Ba7Sr8Pb(O2)16 (P1) | r2SCAN | density 5.24 g/cm³ | energy above competing phases 58 meV/atom | cohesive energy 4.52 eV/atom
Sr2GeSe4 (Ama2) | r2SCAN | density 4.54 g/cm³ | energy above competing phases -16 meV/atom | cohesive energy 4.02 eV/atom [measured: density = 4.66 g/cm³ (orthorhombic, calculated from lattice parameters)]
PrBi7Zr6O24 (P1, No. 1) | r2SCAN | density 7.48 g/cm³ | energy above competing phases 33 meV/atom
Ca2RuGe2 (C2/m, No. 12) | r2SCANh | density 5.02 g/cm³ | energy above competing phases 51 meV/atom
Hg4SiS6 (Cc, No. 9) | r2SCAN+rVV10 | density 6.65 g/cm³ | energy above competing phases 8 meV/atom | cohesive energy 2.76 eV/atom [measured: density = 6.67 g/cm³ (monoclinic)]
TcP3 (Pnma, No. 62) | r2SCAN+rVV10 | density 5.18 g/cm³ | energy above competing phases -5 meV/atom | cohesive energy 4.86 eV/atom
SrMg9Ag3 (C2/m, No. 12) | r2SCAN | density 3.61 g/cm³ | energy above competing phases 19 meV/atom | cohesive energy 2.12 eV/atom | states at Fermi level 0.46 per eV per atom
Bi3RuNb12O36 (P1) | r2SCAN | density 6.04 g/cm³ | energy above competing phases 56 meV/atom | cohesive energy 6.25 eV/atom